First-principles data

## cubic Y2O3 (Ia-3, No. 206), gold interstitial
HSE06 results
remark: a lower state may be missing; the carriers may be the host's own; a charge may not be stable; a further charge may be stable; this method missed its lab check
highest stable charge state: 5 e

## InGaZnO4 (P2/m), N on O's site next to Si on Ga's site, with its cations ordered, in its lowest form at each charge
r²SCAN results
remark: the supercell may bias an open shell's anisotropy; not checked against measurements
min eig(Pij), elastic dipole tensor, q = +1, EF − E_VBM = 0 (positive for expansion): -5.8 eV
second-largest principal value of the elastic dipole tensor Pij at q = +1 with the Fermi level at the valence band edge (positive sign for expansion): -3.2 eV
largest eigenvalue of the defect force-dipole tensor at charge +1, with the Fermi level at the valence band edge (positive when the defect expands the lattice): 4.5 eV

## IM2 (aqueous Si–N cleavage by HF2⁻, Si(NH2)3-NHSi(CH3)3 cluster model of SiCN), 3 further explicit waters, etchant at 1 mol/L, associative path; at this point: adduct
ωB97M-V/SMD//B3LYP-D4 results
WBI of the Si–N bond to the leaving group: 0.54
q_IAO(central Si): 1.76 e
IAO charge on the leaving N: -0.98 e
Wiberg index of the Si–F bond just formed: 0.47

## a vacancy of Se beside a vacancy of Se across the layer in free-standing monolayer GeSe (puckered)
rev-vdW-DF2 results
remark: the same atoms are lower as another defect; its spin or shape changed in this method; such values missed their lab check
(+/0) defect level above the top of the valence band: -0.31 eV
(+/0) defect level below the bottom of the conduction band: 1.50 eV
ε(+1/0) vs. vacuum: -5.02 eV

## (0001)-oriented α-Al2O3 with its surface hydroxylated to 15.3 bridging OH per nm², O atom (bonded to C and Hf; accepting an H bond from O; one of 3 alike) of intact adsorbed Hf(OMe)4, θ = 0.73 nm⁻²
r2SCAN+rVV10 results
O–C bond length: 1.40 Å
O–Hf bond length: 2.01 Å
H···acceptor distance of the hydrogen bond accepted from O: 1.53 Å
height relative to the topmost heavy atom of the surface before adsorption: 2.2 Å

## reaction Co(tmeda)Cl2* → Co(CH3N(CH3)CH2CHN(CH3)CH3)Cl2* + H* on Al/Co-terminated CoAl(110), tmeda: tetramethylethylenediamine
harmonic transition-state theory on RPBE//rev-vdW-DF2 results
remark: may include the slab's own magnetism
log10(k1/s⁻¹), forward step, T = 200 °C: -12.2
log10(k1/s⁻¹), forward step, T = 300 °C: -8.0
log10(k1/s⁻¹), forward step, T = 400 °C: -5.1

## the intermediate in the aqueous oxidation of the Ge-Si bond of Ge(SiH3)(OH)2-SiH3 (a cluster model of SiGe) by peracetic acid with HF, 3 further explicit waters, etchant at 1 mol/L, its parts already together, multistep oxidation; at this point: with the bond whole
B3LYP-D4/C-PCM results
Ge–Si_LG distance (LG: leaving group): 2.449 Å

## the reaction HCN* → CN* + H* on Si-terminated TiSi(210) (axes b < c < a)
harmonic transition-state theory on r2SCAN+rVV10//rev-vdW-DF2 results
remark: the same calculation in rev-vdW-DF2 missed its lab check on barriers
log10(k1/s⁻¹), forward step, T = 200 °C: 2.6
log10(k1/s⁻¹), forward step, T = 300 °C: 4.5
log10(k1/s⁻¹), forward step, T = 400 °C: 5.9
common logarithm of the rate constant of the back reaction in s⁻¹ per site, at 300 °C and unit coverages: 6.5
common logarithm of the reaction probability per molecule striking the surface from the gas at 300 °C: 0.0

## gaseous Nb(OtBu)5
PBE0-D3(BJ) results
magnitude of the dipole moment: 0.82 D
E(HOMO): -7.06 eV
theoretical HOMO–LUMO gap: 6.26 eV
zero-point correction: 1650.7 kJ/mol
standard-state entropy at 298 K: 892 J/(mol K)
harmonic frequency of the strongest IR band: 1008 cm^-1

## gaseous CF2=C=CF2, name: tetrafluoroallene
ωB97M-V//ωB97X-D3(BJ) results
cation relaxation energy (E_relaxed − E_neutral geometry): -0.85 eV

## monoclinic ZrO2, hydrogen interstitial complexed with the hydrogen interstitial, charge -1, spin 1/2, about C1 symmetry, nucleus: H with 2 Zr at 1.92 to 2.07 Å and 2 O at 2.17 Å, part of the defect, 3.63 Å from the atom with the most spin
DD-PBE0 on HSE06 geometries results
remark: this charge is never the stable one
¹H Fermi contact coupling: -1.07 MHz
electron–nuclear dipolar coupling A_dip of ¹H (A∥ = A_iso + 2A_dip): 1.00 MHz
spin-up minus spin-down electron count in the atom's Voronoi cell: 0.002 electrons

## gaseous Zn(NCO), name: (isocyanato)zinc
ωB97M-V//ωB97X-D3(BJ) results
remark: not checked against measurements
VIE: 9.14 eV
adiabatic ionisation potential (AIP): 8.87 eV
vertical electron affinity (VEA): 1.96 eV
EA (adiabatic): 2.26 eV
VDE (anion): 2.77 eV

## the reaction CH3CH(C)NC(CH3)O* → CH3C(O)N* + CH3CHC* on Co(0001)
RPBE//rev-vdW-DF2 results
remark: not checked against measurements
reaction energy E_rxn, non-interacting separate adsorbates: -0.33 eV

## interstitial O2 in amorphous In-Zn-O (In:Zn = 5:1), at a void-edge site hosting molecular O2 (S = 1) at q = 0, neither O coordinated to a metal, EF = EC, O2 gas reference
HSE06 (relaxed in HSE06) results
remark: a learned potential made the glass; not checked against measurements, and a related check on crystals missed; without dispersion; one site in one model
formation energy in charge state 0: 1.20 eV
formation energy in charge state -2: 0.28 eV

## charge-compensated Er-doped tetragonal ZrO2 (P42/nmc) with Er on 6.25% of cation sites and vacancies on 1.56% of O sites, epitaxially strained to the (001) plane of the polar phase at +2% biaxial strain, in its own lowest-energy orientation, single Zr30Er2O63 SQS
r2SCAN+rVV10 results
remark: the tetragonal cell is distorted, and is tetragonal only on average
cell volume divided by the number of cation sites: 35.43 Å^3
(σxx + σyy)/2 with z along the plane normal, tensile positive: 4.5 GPa

## reaction AlH2(Me-amd)* → AlH(Me-amd)* + H* on Al-terminated RuAl(100), Me-amd: N,N'-dimethylacetamidinate
RPBE//rev-vdW-DF2 results
remark: this method puts whole depositions too far uphill
reaction energy E_rxn, non-interacting separate adsorbates: 0.65 eV

## polar orthorhombic HfO2 (space group 29) with cation-site Gd at 6.25% and compensating O vacancies on 1.56% of the O sublattice, at zero stress, single quasirandom Hf30Gd2O63 supercell without domain walls, tensor axes: 1 long axis, 3 along P (P = 0 in fluorite)
r2SCAN+rVV10 results
clamped-ion contribution to the piezoelectric constant e33: 0.58 C/m²
internal-strain term of e33: -2.00 C/m²
elastic constant C33 without internal-strain relaxation: 442 GPa

## gas-phase dissociative electron attachment e⁻ + AuCl(CNMe) → Au(CNMe) + Cl⁻, CNMe: methyl isocyanide
ωB97M-V//ωB97X-D3(BJ) results
remark: not checked against measurements
thermochemical threshold at 0 K: 1.21 eV

## hydroxylated α-cristobalite SiO2(101) (single silanols, 4.9 OH/nm²), O atom (in AlCl3HHfO2; bonded to Al and Hf) of the adsorbed product of the step Al-O-H* + HfCl4 → Al-O-HfCl3* + HCl (earlier: AlMe3 monomer binds at O-H and loses Me as CH4, then H2O replaces the grafted group's Me with OH, releasing CH4 (twice)), θ = 0.61 nm⁻²
HSE06 ΔSCF on r2SCAN+rVV10 geometries results
remark: its lab check passed, but had no case like this; the product may have lower forms
O 1s XPS binding energy referred to the vacuum level of the surface before adsorption and calibrated to a single measured peak: 536.54 eV
EB(O 1s) − EB(substrate O 1s): -1.41 eV

## the reaction SiH2Br* → SiHBr* + H* on Mo/Si-terminated tetragonal MoSi2(110)
optB88-vdW//rev-vdW-DF2 results
remark: not checked against measurements
reaction energy E_rxn, non-interacting separate adsorbates: 0.12 eV

## aqueous dissociation ([In(C3H3O4)(H2O)5]^2+ = [In(C3H2O4)(H2O)4]^+ + H2O + H^+), ligand, in any protonation state: malonate
ωB97M-V/SMD//B3LYP-D4 with 12 explicit outer waters plus a DLPNO-CCSD(T) correction found without them results
remark: the same calculation in ωB97M-V/SMD missed its lab check; the method's mean absolute error on like measurements is 1.9 log units
pK_a at 25 °C: -0.7

## surface reaction SiH2Cl2_ads → SiHCl2_ads + H_ads on single-crystal Cu(111)
RPBE//rev-vdW-DF2 results
transition-state energy relative to the gas-phase reactant: 0.51 eV

## Si(111), with one Cl on each top Si atom, etch step (*Si)SiCl3 → *SiCl + SiCl2(g) (SiCl2 leaving; once the site has reacted with 2 HCl), 1.15 nm² cell
r2SCAN+rVV10 results
remark: includes the strain of a crowded layer
equilibrium length of the newly formed Si-Cl bond in the optimized product structure: 2.11 Å

## Si22C22O33H66 supercell representing low-k OSG (SiCOH) with one terminal methyl per Si, reaction Si-CH3 + H2 → Si-H + CH4 of one molecule with one Si-CH3 bond, one typical bond, r = 1.84 Å, θ(Si–C–X) = 110°/111°/113°, nearest neighbors of attacked Si: 3 O and 1 C, of leaving C: 3 H and 1 Si
rev-vdW-DF2 on r2SCAN+rVV10 geometries results
remark: the same calculation in r2SCAN+rVV10 missed its lab check on reaction energies; the glass is a bond-switching model
reaction energy (relative to the gas-phase molecule and pristine glass, by-product in the gas phase, negative if exothermic): 0.00 eV

## Cl atom transfer from adsorbed SiHCl2 to the Si-terminated CoSi2(111) surface, leaving SiHCl*
harmonic transition-state theory on RPBE//rev-vdW-DF2 results
log10(k1/s⁻¹), forward step, T = 200 °C: 10.1
log10(k1/s⁻¹), forward step, T = 300 °C: 10.6
log10(k1/s⁻¹), forward step, T = 400 °C: 10.9
common logarithm of the rate constant of the back reaction in s⁻¹ per site, at 300 °C and unit coverages: 10.6

## orthorhombic HfO2 (Pca21, No. 29), rhenium substituting for hafnium
DD-RSH-CAM results
highest stable charge state: 3 e
lower end of the stable charge-state range: -3 e

## gas-phase dissociation SbH2(vinyl)⁻ → SbH2⁻ + C2H3
ωB97M-V//ωB97X-D3(BJ) results
remark: not checked against measurements; the ion is at best metastable
dissociation energy (T = 0 K): 0.87 eV

## aluminum and vanadium co-doped ZrO2, monoclinic P21/c polymorph, 9.38% and 9.38% of cation sites respectively, zero external stress, random alloy modelled by one Zr26Al3V3O64 SQS
r2SCAN+rVV10 results
average low-frequency dielectric constant at constant strain: 21.4
lowest eigenvalue of the clamped static dielectric tensor: 16.7
ε2^S (static, ε1^S ≤ ε2^S ≤ ε3^S, principal values): 22.7
maximum principal value of the clamped static dielectric tensor (constant strain): 24.7

## GaN, gallium-on-nitrogen antisite defect, N↑ − N↓ equivalent to 3 μB at q = +1 and 2 μB at q = 0
DD-r2SCAN results
(+/0) defect level above the top of the valence band: 2.35 eV
(+/0) defect level below the bottom of the conduction band: 1.34 eV

## ligand-exchange intermediate for ZnCl2(g) + AlI3(g) → ZnClI(g) + AlClI2(g), singlet spin state, old bonds retained alongside the new
ωB97X-D3(BJ) results
molar entropy at 298 K and 1 bar referenced to the isolated reactants: -150.8 J/(mol K)
bond length d_Zn–I of the additional bond between the two reacting species: 2.69 Å
Zn-I Mayer bond order (extra bond between the reactants): 0.58
Hirshfeld partial charge summed over the first reactant's atoms: -0.08 e

## wz-GaN with a cation-site Gd concentration of 33.3%, (0001) growth plane, -2% biaxial strain, disorder represented by a single quasi-random Ga32Gd16N48 supercell
r2SCAN+rVV10 results
remark: not checked against measurements
ε11^S (static, ⊥ c): 11.97
low-frequency dielectric constant for E ∥ c, clamped cell: 13.83

## gas-phase reaction RhF6 + N2H4 → Rh(NH2NH)F5 + HF
transition-state theory with Eckart tunneling on ωB97M-V//ωB97X-D3(BJ) results
remark: this method missed its lab check on rates; in ωB97M-V at 300 °C it's limited by collisions, so only an upper bound; overstated, as the saddle lies below the reactants
log10(k∞/cm³ molecule⁻¹ s⁻¹) at 100 °C: -9.4
log10(k∞/cm³ molecule⁻¹ s⁻¹) at 200 °C: -9.3
log10(k∞/cm³ molecule⁻¹ s⁻¹) at 300 °C: -9.3
log10(k∞/cm³ molecule⁻¹ s⁻¹) at 400 °C: -9.3